Simulation summary

WMo$_2$ intermetallic (P$\bar{1}$), -1.5% biaxial strain in the (010) plane by r²SCAN → longest Mo bond length in the first coordination shell 2.767 Å, (010) out-of-plane strain 1.343 %
Li$_5$Ni intermetallic (P$\bar{6}$2m) by HSE06 → volume per atom 16 Å^3/atom